First-principles data

ωB97M-V/C-PCM//B3LYP-D4 predicts that the cleavage of the Si–O bond in the cluster model Si(NH<sub>2</sub>)<sub>3</sub>–OSiH<sub>3</sub> of silicon oxynitride by HF<sub>2</sub>⁻ and NH<sub>4</sub>⁺ in water (3 additional explicit water molecules, 1 M preassociated etchant, associative pathway) (remark: this method missed its lab check; the change with temperature is unreliable; probably overstates the barrier, as another protonated group would leave first) has a log₁₀(k<sub>TST</sub>/s⁻¹) per bond (80 °C, [preassociated etchant] = 1 M) of -0.9.
LC-ωPBE-D3(BJ)/SMD//B3LYP-D4 predicts that the oxidative attack of aqueous H<sub>2</sub>O<sub>2</sub>, accompanied by the F⁻ ion, on the Ge–Si bond of the SiGe model cluster GeH(OH)<sub>2</sub>-SiH<sub>3</sub> (3 more explicit waters, c(etchant) = 1 mol/L, etchant preassembled, oxidation in multiple steps) (remark: this method missed its lab check; the change with temperature is unreliable; ωB97M-V's barriers for Ge and SiGe are far above those from measured etch rates) has a log₁₀(k<sub>TST</sub>/s⁻¹) per bond (80 °C, [preassociated etchant] = 1 M) of -3.0.
r²SCAN-D4/SMD//B3LYP-D4 predicts that the aqueous cleavage of the Si-N bond of Si(NH2)3-NH2 (a cluster model of silicon nitride) by F⁻ (4 further explicit waters, etchant at 1 mol/L, associative path) (remark: this method missed its lab check; the change with temperature is unreliable; ωB97M-V's Si-N barriers are far below those from measured etch rates) has a log₁₀(k<sub>TST</sub>/s⁻¹) per bond (80 °C, [etchant] = 1 M) of 4.3.
ωB97M-V/C-PCM//B3LYP-D4 gives the aqueous reaction Si(NHSiH<sub>3</sub>)(NH<sub>2</sub>)<sub>2</sub>-NHSiH<sub>3</sub> + H<sub>2</sub>F<sub>3</sub>⁻ (Si–N scission, SiN_x cluster model) (associative attack at 1 molar etchant, with 3 more water molecules included explicitly) (remark: this method missed its lab check; the change with temperature is unreliable; probably overstates the barrier, as another protonated group would leave first; ωB97M-V's Si-N barriers are far below those from measured etch rates) a log₁₀(k<sub>TST</sub>/s⁻¹) per bond (80 °C, [etchant] = 1 M) of 4.9.
ωB97M-V/C-PCM//B3LYP-D4 predicts that aqueous Al-N scission with HF as the etching species (AlCl2(H2O)-NHAl(OH)2(H2O) cluster for AlN) (3 further explicit waters, etchant at 1 mol/L, a path on which the metal first binds the new group) (remark: this method missed its lab check; the change with temperature is unreliable; the metal has fewer neighbors than in many solids, so may react far more easily than its film; the metal may hold too few waters; ωB97M-V's barriers on metals are below measured ones; forms with a further bridge, which can be much lower, were left out) has a log₁₀(k<sub>TST</sub>/s⁻¹) per bond (80 °C, [etchant] = 1 M) of 4.3.
r²SCAN-D4/SMD//B3LYP-D4 gives the oxidation of the Si-Si bond in the silicon cluster model SiH(OH)<sub>2</sub>-SiH<sub>3</sub> by aqueous H<sub>2</sub>O<sub>2</sub>/NH<sub>3</sub> (3 more explicit waters, c(etchant) = 1 mol/L, etchant preassembled, oxidation in multiple steps) (remark: this method missed its lab check; the change with temperature is unreliable) a log₁₀(k<sub>TST</sub>/s⁻¹) per bond (80 °C, [preassociated etchant] = 1 M) of 6.1.
r²SCAN-D4/SMD//B3LYP-D4 predicts that Si-N bond breaking by F⁻(aq) in SiCN modeled as a Si(OH)<sub>3</sub>-N(CH<sub>3</sub>)SiH<sub>3</sub> cluster (associative attack at 1 molar etchant, with 3 more water molecules included explicitly) (remark: this method missed its lab check; the change with temperature is unreliable; ωB97M-V's Si-N barriers are far below those from measured etch rates) has a log₁₀(k<sub>TST</sub>/s⁻¹) per bond (80 °C, [etchant] = 1 M) of 3.8.
ωB97M-V/C-PCM//B3LYP-D4 gives B-O bond breaking in the BSG model anion [BF<sub>3</sub>-OSiH<sub>3</sub>]⁻ by water in aqueous solution (in neat water with 3 additional explicit waters, direct route without adduct formation) (remark: this method missed its lab check; the change with temperature is unreliable) a log10(k<sub>Eyring</sub>/s⁻¹) per bond at 80 °C in pure water of -12.3 and a log10(k<sub>Eyring</sub>/s⁻¹) per bond at 160 °C in pure water of -8.8.
LC-ωPBE-D3(BJ)/SMD//B3LYP-D4 gives breaking of the Si–O bond (Si(OH)<sub>2</sub>-O in ring Si(OH)<sub>2</sub>O(SiH<sub>2</sub>O)<sub>3</sub>, cluster model of SiO<sub>2</sub>) by the H<sub>2</sub>PO<sub>4</sub>⁻ anion in aqueous solution (associative attack at 1 molar etchant, with 3 more water molecules included explicitly) (remark: this method missed its lab check; the change with temperature is unreliable) a log₁₀(k<sub>TST</sub>/s⁻¹) per bond (80 °C, [etchant] = 1 M) of 1.8 and a log₁₀(k<sub>TST</sub>/s⁻¹) per bond (160 °C, [etchant] = 1 M) of 1.8.
ωB97M-V/C-PCM//B3LYP-D4 gives the oxidative reaction of H<sub>2</sub>SO<sub>5</sub> with the Ge–H bond of Ge(SiH<sub>3</sub>)<sub>3</sub>–H (a molecular model of SiGe) in aqueous medium (3 more explicit waters, c(etchant) = 1 mol/L, etchant preassembled, oxidation in one step) (remark: this method missed its lab check; the change with temperature is unreliable; B3LYP-D4 and ωB97M-V disagree, so the saddle may be misplaced; probably too high, as this functional overestimates saddles with a long O-O bond; ωB97M-V's barriers for Ge and SiGe are far above those from measured etch rates) a log₁₀(k<sub>TST</sub>/s⁻¹) per bond (80 °C, [preassociated etchant] = 1 M) of -8.8 and a log₁₀(k<sub>TST</sub>/s⁻¹) per bond (130 °C, [preassociated etchant] = 1 M) of -7.1.
LC-ωPBE-D3(BJ)/SMD//B3LYP-D4 gives Si-O bond breaking by H<sub>3</sub>PO<sub>4</sub>(aq) plus H<sub>3</sub>O⁺(aq) in SiO<sub>2</sub> modeled as a Si(OH)<sub>3</sub>-OSiH<sub>3</sub> cluster (3 additional explicit water molecules, 1 M preassociated etchant, associative pathway) (remark: this method missed its lab check; the change with temperature is unreliable; a lower path may exist) a log₁₀(k<sub>TST</sub>/s⁻¹) per bond (80 °C, [preassociated etchant] = 1 M) of 0.2 and a log₁₀(k<sub>TST</sub>/s⁻¹) per bond (160 °C, [preassociated etchant] = 1 M) of 0.5.
ωB97M-V/C-PCM//B3LYP-D4 gives neutral Zr–O bond hydrolysis in ZrF<sub>3</sub>–OZr(OH)<sub>3</sub> (ZrO<sub>2</sub> cluster model) in water (+3 explicit H2O, pure H2O, hydrolysis) (remark: this method missed its lab check; the change with temperature is unreliable; the metal has fewer neighbors than in many solids, so may react far more easily than its film; the metal may hold too few waters; ωB97M-V's barriers on metals are below measured ones; forms with a further bridge, which can be much lower, were left out) a log10(k<sub>Eyring</sub>/s⁻¹) per bond at 80 °C in pure water of 3.8 and a log10(k<sub>Eyring</sub>/s⁻¹) per bond at 160 °C in pure water of 5.5.
r²SCAN-D4/SMD//B3LYP-D4 gives the Si–C bond-breaking reaction of Si(OH)<sub>3</sub>-CH<sub>2</sub>Si(OH)<sub>3</sub> (a cluster modeling SiC or SiCO) with F⁻ in water (associative attack at 1 molar etchant, with 3 more water molecules included explicitly) (remark: this method missed its lab check; the change with temperature is unreliable) a log₁₀(k<sub>TST</sub>/s⁻¹) per bond (80 °C, [etchant] = 1 M) of -5.9.
r²SCAN-D4/SMD//B3LYP-D4 predicts that the Si-Si bond scission of the silicon model cluster Si(OH)<sub>3</sub>-Si(OH)<sub>3</sub> by F⁻ in water (associative attack at 1 molar etchant, with 3 more water molecules included explicitly) (remark: this method missed its lab check; the change with temperature is unreliable) has a log₁₀(k<sub>TST</sub>/s⁻¹) per bond (80 °C, [etchant] = 1 M) of 1.3.
ωB97M-V/C-PCM//B3LYP-D4 gives aqueous Al-P scission with OH⁻ as the etching species (Al(OH)<sub>2</sub>(H<sub>2</sub>O)-PH<sub>2</sub> cluster for AlP) (1 M etchant, +3 explicit H2O, hydrolytic cleavage) (remark: this method missed its lab check; the change with temperature is unreliable; the metal has fewer neighbors than in many solids, so may react far more easily than its film; the metal may hold too few waters; ωB97M-V's barriers on metals are below measured ones) a log₁₀(k<sub>TST</sub>/s⁻¹) per bond (80 °C, [etchant] = 1 M) of 7.5.
ωB97M-V/C-PCM//B3LYP-D4 gives the aqueous cleavage of the Si-N bond of SiF3-NHCH3 (a cluster model of SiCN) by HF with H3O⁺ (3 further explicit waters, etchant at 1 mol/L, its parts already together, associative path) (remark: this method missed its lab check; the change with temperature is unreliable; ωB97M-V's Si-N barriers are far below those from measured etch rates) a log₁₀(k<sub>TST</sub>/s⁻¹) per bond (80 °C, [preassociated etchant] = 1 M) of 1.4.
LC-ωPBE-D3(BJ)/SMD//B3LYP-D4 predicts that the aqueous cleavage of the Si-N bond of Si(OSiH3)3-NHSiH3 (a cluster model of silicon oxynitride) by water (helped by NH3) (3 further explicit waters, etchant at 1 mol/L, associative path) (remark: this method missed its lab check; the change with temperature is unreliable; ωB97M-V's Si-N barriers are far below those from measured etch rates) has a log₁₀(k<sub>TST</sub>/s⁻¹) per bond (80 °C, [etchant] = 1 M) of 2.8.
PBE0-D3(BJ)/SMD//B3LYP-D4 predicts that HF attack on a Ge(OH)<sub>3</sub>-OSiH<sub>3</sub> cluster representing oxidized SiGe with Ge–O bond rupture in aqueous medium (associative attack at 1 molar etchant, with 4 more water molecules included explicitly) (remark: this method missed its lab check; the change with temperature is unreliable) has a log₁₀(k<sub>TST</sub>/s⁻¹) per bond (80 °C, [etchant] = 1 M) of 5.3.
PBE0-D3(BJ)/SMD//B3LYP-D4 gives scission of the Si-O bond of SiH(CH<sub>3</sub>)<sub>2</sub>-OSiH<sub>3</sub> by water with the help of H<sub>3</sub>PO<sub>4</sub> in aqueous medium, with SiH(CH<sub>3</sub>)<sub>2</sub>-OSiH<sub>3</sub> a cluster model of a silylated oxide or low-k film (associative attack at 1 molar etchant, with 3 more water molecules included explicitly) (remark: this method missed its lab check; the change with temperature is unreliable) a log₁₀(k<sub>TST</sub>/s⁻¹) per bond (80 °C, [etchant] = 1 M) of -2.6 and a log₁₀(k<sub>TST</sub>/s⁻¹) per bond (160 °C, [etchant] = 1 M) of -1.6.
r²SCAN-D4/SMD//B3LYP-D4 gives the aqueous cleavage of the Zr-O bond of Zr(OH)3-OZr(OH)3 (a cluster model of ZrO2) by HF2⁻ (3 further explicit waters, etchant at 1 mol/L, a path on which the metal first binds the new group) (remark: this method missed its lab check; the change with temperature is unreliable; the metal has fewer neighbors than in many solids, so may react far more easily than its film; the metal may hold too few waters; ωB97M-V's barriers on metals are below measured ones; forms with a further bridge, which can be much lower, were left out) a log₁₀(k<sub>TST</sub>/s⁻¹) per bond (80 °C, [etchant] = 1 M) of 6.4.
ωB97M-V/C-PCM//B3LYP-D4 predicts that the cleavage of the In–O bond by HF in water for the InCl<sub>2</sub>(H<sub>2</sub>O)-OIn(OH)<sub>2</sub>(H<sub>2</sub>O) cluster model of In<sub>2</sub>O<sub>3</sub> (with 3 extra explicit water molecules and 1 M etchant, route where the new group first attaches to the metal) (remark: this method missed its lab check; the change with temperature is unreliable; the metal has fewer neighbors than in many solids, so may react far more easily than its film; the metal may hold too few waters; ωB97M-V's barriers on metals are below measured ones; forms with a further bridge, which can be much lower, were left out) has a log₁₀(k<sub>TST</sub>/s⁻¹) per bond (80 °C, [etchant] = 1 M) of 6.8.
LC-ωPBE-D3(BJ)/SMD//B3LYP-D4 gives wet H<sub>3</sub>PO<sub>4</sub> etching of the Si–O bond in Si(CH<sub>3</sub>)<sub>2</sub>–O of the cyclic organosilicate low-k model Si(CH<sub>3</sub>)<sub>2</sub>O(SiH<sub>2</sub>O), aqueous (associative attack at 1 molar etchant, with 3 more water molecules included explicitly) (remark: this method missed its lab check; the change with temperature is unreliable) a log₁₀(k<sub>TST</sub>/s⁻¹) per bond (80 °C, [etchant] = 1 M) of 3.6 and a log₁₀(k<sub>TST</sub>/s⁻¹) per bond (160 °C, [etchant] = 1 M) of 3.5.
r²SCAN-D4/SMD//B3LYP-D4 gives Sn–O bond cleavage in Sn(OH)<sub>3</sub>-OSn(OH)<sub>2</sub>CH<sub>3</sub> (tin-oxo photoresist cluster model) by H<sub>3</sub>PO<sub>4</sub> in aqueous solution (with 3 extra explicit water molecules and 1 M etchant, route where the new group first attaches to the metal) (remark: this method missed its lab check; the change with temperature is unreliable; rough, as its top isn't a saddle; the metal has fewer neighbors than in many solids, so may react far more easily than its film; the metal may hold too few waters; ωB97M-V's barriers on metals are below measured ones; forms with a further bridge, which can be much lower, were left out) a log₁₀(k<sub>TST</sub>/s⁻¹) per bond (80 °C, [etchant] = 1 M) of 6.6 and a log₁₀(k<sub>TST</sub>/s⁻¹) per bond (160 °C, [etchant] = 1 M) of 7.7.
r²SCAN-D4/SMD//B3LYP-D4 predicts that the aqueous oxidation of the Ge-Si bond of Ge(SiH3)(OH)2-SiH3 (a cluster model of SiGe) by H2O2 with NH3 (3 further explicit waters, etchant at 1 mol/L, its parts already together, multistep oxidation) (remark: this method missed its lab check; the change with temperature is unreliable; ωB97M-V's barriers for Ge and SiGe are far above those from measured etch rates) has a log₁₀(k<sub>TST</sub>/s⁻¹) per bond (80 °C, [preassociated etchant] = 1 M) of 5.9.